- orthorhombic titanium zirconium germanide (TiZrGe) in Cmcm: DFT (r2SCAN) density of states N(E) averaged over approximately E_F ± 0.4 eV 1.104 states/eV per atom, VRH shear modulus G 68.74 GPa, Young's modulus E in the Hill approximation 175.2 GPa, highest Gamma-point phonon wavenumber of the calculated cell 295.9 cm^-1, Poisson's ratio (Voigt–Reuss–Hill average) 0.274, longitudinal wave speed c_L in a polycrystal 5.892 km s⁻¹
- PbZrO3 in Amm2, -0.8% biaxial strain in the (001) plane: CHGNet 0.3.0+D3(BJ) (machine-learned potential) strain energy per atom 1.158 meV atom⁻¹, avg. in-plane stress (+ = tension) -1.491 GPa